r2SCAN with semicore states gives an In atom (bonded to 5 O at 2.08 to 2.25 Å) in amorphous InGaZnO4 (cooled at 270 K/ps) (defect-free, quenched sample 5) (remark: such values missed their lab check, which had only other elements; a learned potential made the glass) a ¹¹⁵In NMR quadrupolar coupling parameter C_Q of 276 MHz.